Simulation summary

## HfNb$_{3}$Co$_{8}$Ru$_{4}$ [Pm-3m, No. 221]
SevenNet-l3i5 (machine-learned potential) results
remark: without LO-TO splitting
top zone-centre optical mode: 189 cm-1

## Li$_{2}$CuTaS$_{4}$ [Pc, No. 7]
PET-MAD-S 1.6 (machine-learned potential) results
remark: without LO-TO splitting
top zone-centre optical mode: 425 cm-1

## Nb$_{8}$Fe [Fmmm, No. 69]
GFN1-xTB (tight binding) results
remark: without LO-TO splitting
top zone-centre optical mode: 210 cm-1

## Ni$_{3}$Li [Pmm2, No. 25]
PET-OMat-S (machine-learned potential) results
remark: without LO-TO splitting
top zone-centre optical mode: 474 cm-1

## Sr$_{4}$Al$_{5}$Sn [Amm2, No. 38]
SevenNet-0 (machine-learned potential) results
remark: without LO-TO splitting
top zone-centre optical mode: 318 cm-1

## Mg$_{3}$STe$_{2}$ [Imm2, No. 44]
PET-OMat-S (machine-learned potential) results
remark: without LO-TO splitting
top zone-centre optical mode: 316 cm-1

## C29H23OP [Cc], at 0.5 GPa
HSE06+D3(BJ) results
remark: doubtful: the cell isn't fully relaxed; without LO-TO splitting
top zone-centre optical mode: 3241 cm-1

## CdCrSi$_{4}$O$_{10}$ [P4/ncc, No. 130]
HSE06 results
remark: without LO-TO splitting
top zone-centre optical mode: 1294 cm-1